Simulation summary

Compound & Space group & System & Theory & Remark & Result \\
\hline
lutetium gold oxide Lu$_{3}$AuO$_{6}$ & P$\bar{1}$ & - & HSE12 & - & compression modulus 168 GPa \\
V3ReW2P6 & P-31m & - & HSE06 & - & E$_{form}$ -0.70 eV/atom \\
rubidium silver rhodium hydride Rb$_{2}$AgRhH$_{6}$ & P$\bar{3}$m1 & -1.5% biaxial strain in the (0001) plane & r2SCAN+D3(BJ)-ATM & - & strain-induced change in total energy 1.152 meV/atom; average in-plane normal stress (+ tensile, − compressive) -0.798 GPa \\
Na$_{2}$Ga$_{2}$OSe$_{3}$ & C2 & +0.5% uniaxial strain along [010] & r2SCAN & without LO-TO splitting & highest Γ-point phonon frequency 624 1/cm \\
D019 Ti3In & P63/mmc & - & PET-OMAD-S (machine-learned potential) & - & average volume per atom 17.5 Å³/atom \\
SrPdZn2In & Imm2 & - & PBEsol & - & E$_{form}$ -0.40 eV/atom \\
NaCl-type magnesium telluride & - & - & PBEsol & - & Hill-averaged Poisson ratio 0.227; longitudinal sound velocity v$_{l}$ (polycrystalline) 4.401 km s⁻¹; S-wave velocity of the polycrystalline material 2.617 km s⁻¹; Θ$_{D}$ (elastic) 292.1 K \\
Na2Pb2Se3 & C2/m & - & PBEsol & - & softest optical mode frequency at q = 0 (negative if unstable) 47.34 1/cm; average ε$_{∞}$ 7.800; long-wavelength refractive index n$_{∞}$ averaged over polarisation directions 2.793 \\